r2SCAN+rVV10 predicts that VTeSe4 (space group P-1) (remark: metallic, and in good metals electrons carry most of the heat) has a bulk/shear modulus ratio of 1.85, a speed of sound (longitudinal) of 2.76 km s⁻¹, a transverse acoustic velocity of 1.55 km s⁻¹, a mean acoustic wave velocity of 1.73 km s⁻¹, a Debye temperature θD of 176 K and a minimum phonon thermal conductivity of 0.38 W m-1 K-1. r2SCAN+U shifted to the HSE06 gap predicts that pyrochlore Lu2V2O7 (space group Fd-3m) has a static refractive index n(0) of 2.32, an electronic contribution to the dielectric constant of 5.37, a n(589 nm) of 2.45, a photon energy at which the direct absorption coefficient reaches 1 μm⁻¹ of 2.72 eV, a calculated energy difference ΔE (absorption onset minus band gap) of 0.62 eV and a photon energy at which the direct absorption coefficient reaches 10 μm⁻¹ of 2.81 eV. r2SCAN gives VCo7 (space group P-6m2) a real dielectric function ε1(633 nm) of -3.5 and an Im(ε) at 633 nm of 40. r2SCAN gives Cu8Al (space group I4/mmm) an electric field gradient Vzz at Al of 0.21 ×10²¹ V/m², an asymmetry parameter η of the Al EFG tensor of 0.00, an Al quadrupolar coupling constant CQ (absolute value) of 0.748 MHz and a highest ν_NQR(Al) of 0.224 MHz. r2SCAN gives the 119Sn Mössbauer spectrum of Mg8In3Sn2 (space group Cmmm) a Sn Mössbauer shift δ (w.r.t. CaSnO3 or SnO2) of 1.87 mm/s, a Sn quadrupole splitting of -0.55 mm/s, an electric field gradient Vzz at Sn of 6.59 ×10²¹ V/m² and an asymmetry parameter η of the Sn EFG tensor of 0.24. r2SCAN predicts that Sc5As2P2 (space group Cmce) has an elastic constant C44 of 50.1 GPa, an elastic constant C55 of 60.2 GPa and an elastic constant C66 of 30.0 GPa. r2SCAN+rVV10 predicts that magnesium indium sulfide (MgIn2S4) (space group I-42m) has an In quadrupolar coupling constant CQ (absolute value) of 9.49 MHz, a highest ν_NQR(In) of 1.58 MHz, an electric field gradient Vzz at S of -9.79 ×10²¹ V/m², an asymmetry parameter η of the S EFG tensor of 0.59, a S quadrupolar coupling constant CQ (absolute value) of 16.4 MHz and a highest ν_NQR(S) of 8.68 MHz. r2SCAN+rVV10 predicts that VMoSe2S2 (space group P-6m2) has a CIE L* of 70, an a* value of 1, a b* value of 2 and a C* of 2. r2SCAN gives Cs3YF7 (space group Cm) an effective hole mass parallel to b of 2.6 m0 and a hole mass 9° off the ab-plane normal of 22 m0. r2SCAN gives MgIn2 (space group Immm) an electric field gradient Vzz at Mg of -0.28 ×10²¹ V/m², an asymmetry parameter η of the Mg EFG tensor of 0.26, a Mg quadrupolar coupling constant CQ (absolute value) of 1.33 MHz, a highest ν_NQR(Mg) of 0.395 MHz, an electric field gradient Vzz at In of 2.82 ×10²¹ V/m² and an asymmetry parameter η of the In EFG tensor of 0.99. r2SCAN predicts that SrGeO4H2 (space group I-42d) has an energy spacing of the two uppermost valence bands of 0.00 eV. r2SCAN+rVV10 predicts that C22H32NiO4P2S4 (space group P-1) has an elastic constant C44 of 8.7 GPa, an elastic constant C55 of 7.8 GPa, an elastic constant C66 of 7.7 GPa, an elastic constant C14 of -4.5 GPa, an elastic constant C15 of -0.4 GPa and an elastic constant C16 of -0.3 GPa.